First-principles data

compound, space group, case, functional, electron affinity [eV]
LiF2H, R-3m, "(10-10) surface, 4.3 Å film", HSE06, 1.61
ReTe2, -, "neutral Te vacancy (site 3 of 4) in a sheet, 36-atom cell", PBEsol, 3.81
strontium zinc oxide(010), "Pnma, #62", 5.0 Å film, HSE06, 2.33
ZnAlNO(100), "Pca21, #29", 8.2 Å film, r2SCAN+D3(BJ)-ATM, 3.47
In2SnBr2I2(001), "C2/m, #12", 15.0 Å film, PBEsol, 3.40
barium calcium bismuth bromide BaCaBiBr, "R-3m, #166", "(10-11) face, 4.5 Å film", PBEsol, 2.71
Li2BrI, Cm, "(010) surface, 6.5 Å film", LDA, 1.92
barium tin sulfide BaSnS3, "Pnma, #62", "(001) face, 7.3 Å film", LDA, 3.46
RbBS3(001), "P21/c, #14", 8.4 Å film, HISS, 1.79
barium tantalum nitride Ba2TaN3, "C2/c, #15", "(001) face, 19.7 Å film", PBEsol, 1.90
elpasolite K2NaCrF6(110), -, 11.7 Å film, HSE06, 1.76
K2HOBr, P21/m, "(100) surface, 12.6 Å film", HISS+SOC, 0.73